polar orthorhombic (Pca21) ZrO2 with Y on 6.25% of the cation sites and H on 3.12% of the anion sites, stress-free, one quasi-random Zr30Y2O62H2 cell, lowest unconstrained path found for polarization reversal in 32 formula units; DFT (PBEsol) (remark: not checked against measurements; its saddle is one of uniform reversal); energy barrier for polarization reversal: 36.4 meV per formula unit
neutral complex [Mg(C₆H₆O₇)(H₂O)₃] in water, octahedral, singlet, ligand bound by 1 alcohol OH and 2 carboxyl O, protonated at carboxyl O and coordinated alcohol O; ligand, in any protonation state: citrate; ωB97M-V/SMD//B3LYP-D4 with no outer waters; lowest magnesium–carboxyl oxygen Wiberg bond order: 0.10; max WBI(Mg–O_carboxyl): 0.11; Wiberg bond order from magnesium to the ligand's alcohol OH: 0.07; Mg–OH₂ bond order (Wiberg): 0.09
zinc blende GaN with Sr on 16.7% of the cation sites and Sn on 16.7% of the cation sites, stress-free, one quasi-random Ga32Sr8Sn8N48 cell; DFT (PBEsol) (remark: not checked against measurements); energy difference from the wurtzite phase, E − E_wurtzite: 28.1 meV per formula unit
amorphous In-Zn oxide (In:Zn = 2:1), In atom (with a share of the trapped electrons; neighbours O at 2.14, 2.16, 2.21 and 2.26 Å; nearest metal In at 3.22 Å; 2.03 Å from the defect) at an O vacancy with one H 4.4 Å away (charge -1; as H on metal; the missing O was bonded to 2 In and 2 Zn; the metals nearest to the vacant site are In at 1.8 Å, In at 2.0 Å, Zn at 2.2 Å, Zn at 3.2 Å and In at 3.5 Å); r2SCAN meta-GGA (remark: such values missed their lab check, which had only other elements; a learned potential made the glass; the structure isn't a minimum in HSE06; it may ionize in a larger cell; metals trap two of the electrons, and in HSE06 such forms are almost never as stable as charge +1); C_Q(¹¹⁵In): 199 MHz; asymmetry parameter of the nuclear quadrupole interaction: 0.81
amorphous Ga-Zn-O with Ga:Zn = 5:1, Ga atom (bonded to 5 O; 3.60 Å from the defect) at an O vacancy holding one H (charge +1; as H on metal; the missing O was bonded to 3 Ga; nearest metals Ga at 1.9 Å, Ga at 2.0 Å, Ga at 2.1 Å, Ga at 3.0 Å and Ga at 3.5 Å); r2SCAN meta-GGA (remark: not checked against measurements; a learned potential made the glass; without the cell's charged background, about 0.2 eV higher per unit of positive charge; with the core hole its sign may differ); initial-state contribution to the Ga 1s binding energy shift from the average over Ga atoms in the defect-free film: -0.17 eV; change in the atom's initial-state Ga 1s binding energy on introducing the defect: 0.07 eV
dimerized Si(100) (2×1) precovered with one H per dimer atom and loaded with an additional 2.5 HCl per nm², recoil ejection of SiHCl from the surface, recoil: 7.115 eV to whole SiHCl, direction: outward normal, Si-Si bonds to surface: 2, depth of group's Si below highest atom: 3.12 Å, cell: 1.18 nm², temperature: 0 K, one trajectory; r²SCAN molecular dynamics; net spin moment inside the atomic spheres of the SiHCl at 12.81 fs: 0.00 Bohr magnetons; net spin moment inside the atomic spheres of the SiHCl at 25.02 fs: 0.00 Bohr magnetons; net spin moment inside the atomic spheres of the SiHCl at 40.3 fs: 0.00 Bohr magnetons; net spin moment inside the atomic spheres of the SiHCl at 60.1 fs: 0.00 Bohr magnetons; net spin moment inside the atomic spheres of the SiHCl at 97.5 fs: 0.01 Bohr magnetons; net spin moment inside the atomic spheres of the SiHCl at 143.7 fs: 0.00 Bohr magnetons
diffusion of scandium in bulk ruthenium; RPBE (remark: the same calculation in r2SCAN missed its lab check); vacancy-mediated migration barrier of substitutional Sc on Ru sites, as an Sc–vacancy pair: 2.15 eV
hydroxylated (010) surface of β-Ga₂O₃ with terminal and bridging OH densities of 5.8 and 5.8 nm⁻², respectively, reaction O-In(NMe2)2* + H2O → O-In(NMe2)(OH)* + HNMe2 (co-reactant's ligand exchange; following O-H* + In(NMe2)3 → O-In(NMe2)2* + HNMe2; the grafted In is bonded to one O and two OH of the surface), surface supercell of 1.37 nm²; rev-vdW-DF2//r²SCAN+rVV10 (remark: not checked against measurements); adsorption energy prior to reaction, negative for binding: -0.71 eV; energy of reaction from isolated reactants to isolated products, at the best site identified: -0.66 eV; E(adsorbed products) − E(separated reactants), before desorption: -1.07 eV
GaSb in No. 216, Si_Sb at the Sb core of the 30° Shockley partial dislocation, Burgers vector 1/6⟨112⟩, line along ⟨110⟩, glide plane (111), core structure: glide set, with its core atoms paired along the line, one defect per 17.3 Å of line; r2SCAN meta-GGA (remark: this method missed its lab check in Si; includes the potential of a charged line, which depends on the cell); segregation energy to the dislocation with E_F at VBM + 0.09 eV, sign chosen so that positive means attraction: 0.22 eV; segregation energy to the dislocation with E_F at VBM + 0.36 eV, sign chosen so that positive means attraction: 0.22 eV
InGaZnO₄ (amorphous, 6.9 surface OH per nm²), surface O atom (bonded to Ga and In, and to Ti of the adsorbate; 0.4 Å below the adsorbate-free surface's top heavy atom) beside the adsorbed product of the step O-Ti(NMe2)3* + H2O → O-Ti(NMe2)2(OH)* + HNMe2 (earlier: Ti(NMe2)4 binds at O-H and loses NMe2 as HNMe2), at a coverage of 0.86/nm²; r²SCAN ΔSCF on r²SCAN+rVV10 geometries (remark: its lab check passed, but had no case like this; one small patch, and a learned potential made the glass; the surface is metastable, as it has a lower form; the product may have lower forms); O 1s BE (vs. E_vac of the adsorbate-free surface, one-point calibration to experiment): 534.60 eV; E_B(O 1s) − E_B(substrate O 1s): 0.06 eV; initial-state term of ΔE_B(O 1s) relative to the substrate line: -0.11 eV; final-state contribution to the O 1s core-level shift relative to the substrate peak: 0.17 eV
second transition state in the aqueous cleavage of the Si-H bond of Si(SiH3)2(OH)-H (a cluster model of silicon) by HF2⁻ with NH4⁺, 3 further explicit waters, etchant at 1 mol/L, its parts already together, associative path; at this point: Si-H breaks and H transfer; ωB97M-V/SMD//B3LYP-D4; WBI(Si–H_leaving): 0.33; IAO charge on the central Si atom: 1.01 e; net atomic charge of the leaving H from IAO population analysis: -0.32 e
bixbyite In₂O₃, H-O pair (Hᵢ–Oᵢ), overall spin moment 0 μB when the defect charge is +1, 1 μB when it is 0, metastable arrangement when it is +1; DD-r²SCAN (remark: one charge is never the lowest (negative U)); (1+/0) CTL above the VBM: 2.03 eV; donor ionization energy (1+/0): 1.49 eV